| Formula | Symmetry | Theory | Magnetic moment [μB per atom] |
|---|---|---|---|
| monoclinic SbBrF<sub>2</sub> | C2 | PBE+D3 | 0.00 |